DFT results

alpha-quartz SiO$_2$, Al$_{\mathrm{Si}}$-Al$_{\mathrm{Si}}$, in its lowest form at each charge
functional: HSE06
remark: not checked against measurements
change in formation energy at a hydrostatic volume change of -1.5% (charge 0): 80 meV
change in formation energy at a hydrostatic volume change of +1.5% (charge 0): -80 meV
change in formation energy at -2% biaxial strain in the (001) plane (charge 0): 281 meV
change in formation energy at +2% biaxial strain in the (001) plane (charge 0): -289 meV
change in formation energy at -1% strain under uniaxial stress along [100] in the most favourable orientation (charge 0): 28 meV
change in formation energy at +1% strain under uniaxial stress along [100] in the most favourable orientation (charge 0): -96 meV

4H-SiC (P6$_3$mc), As$_{\mathrm{Si}}$-Mg$_{\mathrm{Si}}$, in its lowest form at each charge
functional: HSE06
remark: not checked against measurements
change in formation energy at a hydrostatic volume change of -1.5% (charge 0): 204 meV
change in formation energy at a hydrostatic volume change of +1.5% (charge 0): -201 meV
change in formation energy at -2% biaxial strain in the (001) plane (charge 0): 449 meV
change in formation energy at +2% biaxial strain in the (001) plane (charge 0): -487 meV
change in formation energy at -1% strain under uniaxial stress along [100] in the most favourable orientation (charge 0): 60 meV
change in formation energy at +1% strain under uniaxial stress along [100] in the most favourable orientation (charge 0): -125 meV

theta-Al$_2$O$_3$, Mg$_{\mathrm{Al}}$-N$_{\mathrm{O}}$, in its lowest form at each charge
functional: HSE06
remark: not checked against measurements
change in formation energy at a hydrostatic volume change of -1.5% (charge 0): 159 meV
change in formation energy at a hydrostatic volume change of +1.5% (charge 0): -156 meV
change in formation energy at +2% biaxial strain in the (001) plane (charge 0): -672 meV
change in formation energy at -1% strain under uniaxial stress along [100] (charge 0): 159 meV
change in formation energy at +1% strain under uniaxial stress along [100] (charge 0): -154 meV

wurtzite GaN (P6$_3$mc), Zn$_{\mathrm{Ga}}$-F$_{\mathrm{i}}$, in its lowest form at each charge
functional: HSE06
remark: not checked against measurements
change in formation energy at a hydrostatic volume change of -1.5% (charge -1, Fermi level at the valence band top): 224 meV
change in formation energy at a hydrostatic volume change of +1.5% (charge -1, Fermi level at the valence band top): -219 meV
change in formation energy at -2% biaxial strain in the (001) plane (charge -1, Fermi level at the valence band top): 268 meV
change in formation energy at -1% strain under uniaxial stress along [100] in the most favourable orientation (charge -1, Fermi level at the valence band top): 6 meV
change in formation energy at +1% strain under uniaxial stress along [100] in the most favourable orientation (charge -1, Fermi level at the valence band top): -91 meV